{"compound": "Sr2Ta2O7", "space_group": "C2/m", "method": "MACE-MPA-0 (machine-learned potential)", "bulk modulus B_0 [GPa]": 75}
{"compound": "SrSnS₂", "space_group": "Pmn2₁", "method": "GGA-PBEsol", "bulk modulus B_0 [GPa]": 50}
{"compound": "MgLu₂TiO₆", "space_group": "R3̄", "method": "GGA-PBEsol", "bulk modulus B_0 [GPa]": 124}
{"compound": "In₂MnZr₂S₆", "space_group": "C2/m", "method": "GGA-PBEsol", "remark": "not the ground state", "bulk modulus B_0 [GPa]": 37}
{"compound": "wurtzite indium monoarsenide", "method": "PET-OMat-S+D3(BJ) (machine-learned potential)", "bulk modulus B_0 [GPa]": 53, "experimental value": "InAs (zincblende, F-43m): bulk modulus 58.1 GPa"}
{"compound": "SrPtIn", "space_group": "P213", "method": "GGA-PBEsol", "bulk modulus B_0 [GPa]": 52}
{"compound": "ScPO3", "space_group": "R3m", "method": "HSE", "bulk modulus B_0 [GPa]": 96}
{"compound": "LaFeCoB₂", "space_group": "I4̄m2", "method": "GGA-PBEsol", "bulk modulus B_0 [GPa]": 142}
{"compound": "Co₄Zn", "space_group": "I4/m", "method": "GGA-PBEsol", "bulk modulus B_0 [GPa]": 210}
{"compound": "Co₃PdNi₂", "space_group": "P4/mmm", "method": "GGA-PBEsol", "bulk modulus B_0 [GPa]": 227}
{"compound": "V₄ZnC₂S", "space_group": "P6̄m2", "method": "GGA-PBEsol", "bulk modulus B_0 [GPa]": 188}
{"compound": "Cu₂ZnBr₄", "space_group": "P4̄2m", "method": "GGA-PBEsol", "bulk modulus B_0 [GPa]": 28}
{"compound": "Sc₈C₂N₃", "space_group": "C2/m", "method": "PET-OMAD-S (machine-learned potential)", "bulk modulus B_0 [GPa]": 110}
{"compound": "TaMo₆", "space_group": "R3̄", "method": "EAM (force field)", "bulk modulus B_0 [GPa]": 256}
{"compound": "RbKLiAs", "space_group": "P2₁/m", "method": "MACE-MPA-0 (machine-learned potential)", "bulk modulus B_0 [GPa]": 15}
{"compound": "Li₂BaAs₂", "space_group": "I4/mmm", "method": "vdW-DF-cx", "bulk modulus B_0 [GPa]": 41}
{"compound": "Zr₆ON₃", "space_group": "R3", "method": "MACE-MPA-0 (machine-learned potential)", "bulk modulus B_0 [GPa]": 195}
{"compound": "NiPt₃Si₄", "space_group": "Pm", "method": "PET-OMat-S (machine-learned potential)", "bulk modulus B_0 [GPa]": 170}
{"compound": "Sr₂NiF₆", "space_group": "P3̄m1", "method": "HSE", "bulk modulus B_0 [GPa]": 84}
{"compound": "Sc4BiTe3", "space_group": "I4/mmm", "method": "PET-OMat-S (machine-learned potential)", "bulk modulus B_0 [GPa]": 61}
{"compound": "Al₃B₂P₅", "space_group": "Imm2", "method": "MACE-MPA-0 (machine-learned potential)", "bulk modulus B_0 [GPa]": 90}
{"compound": "La2Pd5Pt7Sb2", "space_group": "Fmm2", "method": "PET-MAD-S 1.6 (machine-learned potential)", "bulk modulus B_0 [GPa]": 145}
{"compound": "Cd₂Sn₂BiSb₃", "space_group": "C2", "method": "PET-MAD-S 1.6 (machine-learned potential)", "bulk modulus B_0 [GPa]": 40}
{"compound": "Au₃TaS₄", "space_group": "P4̄3m", "method": "HSE", "bulk modulus B_0 [GPa]": 35}
{"compound": "TaTi₃Co₁₂", "space_group": "Immm", "method": "EAM (force field)", "bulk modulus B_0 [GPa]": 166}
{"compound": "Sr₅Bi₂O₂", "space_group": "P4/mmm", "method": "SevenNet-0 (machine-learned potential)", "bulk modulus B_0 [GPa]": 39}
{"compound": "In₃GaSe₃S", "space_group": "Pm", "method": "SevenNet-l3i5+D3(BJ) (machine-learned potential)", "bulk modulus B_0 [GPa]": 29}
{"compound": "Sr₂ZnPBi", "space_group": "P2₁/m", "method": "SevenNet-0+D3(BJ) (machine-learned potential)", "bulk modulus B_0 [GPa]": 32}
{"compound": "MgInBi", "space_group": "Pnma", "method": "GGA-PBEsol", "bulk modulus B_0 [GPa]": 37}
{"compound": "NbIrCo", "space_group": "P6₃/mmc", "method": "GGA-PBEsol", "bulk modulus B_0 [GPa]": 292}
{"compound": "Nb3Mo4", "space_group": "R-3", "method": "GGA-PBEsol", "bulk modulus B_0 [GPa]": 239}
{"compound": "Li₂MgZrSe₃S", "space_group": "Pm", "method": "PET-MAD-S 1.6 (machine-learned potential)", "bulk modulus B_0 [GPa]": 48}